The (001) surface of Ta4NbC5 (I4/m) (6.7 Å film) was studied in r²SCAN+SOC, where its work function equals 3.50 eV.

The (110) face of Pt5Pd3 (P4/mmm) (3.9 Å thick) was studied in r²SCAN, where its work function equals 5.57 eV.

A sheet of CaTlTeI (R3m) (3 layers) was studied in HISS (remark: doubtful), where its work function equals 6.57 eV.

A (100) film of Ca2Ni2Ge (with a thickness of about 9 Å, orientation given in the ordered crystal's own axes) was studied in vdW-DF-cx, where its work function equals 1.88 eV.